Computed values

An O atom (neighbours Zn at 1.99 Å (which has 4 O), Zn at 2.00 Å (4 O), Ga at 2.06 Å (5 O), In at 2.25 Å (5 O); 2.3 Å from the defect) at an O vacancy (charge +2; the missing O was bonded to 1 In, 1 Ga and 2 Zn; nearest metals Zn at 1.8 Å, Zn at 1.8 Å, Ga at 2.7 Å, In at 3.0 Å and Zn at 3.0 Å) in amorphous InGaZnO4 (cooled at 3 K/ps) was studied in HSE06 on r²SCAN geometries (remark: such values missed their lab check; a learned potential made the glass; includes a lasting rearrangement of the glass; the sign means little, as η is near 1), where its ¹⁷O quadrupole coupling C_Q (eQV_zz/h) equals 2.88 MHz and its electric field gradient asymmetry parameter equals 0.92.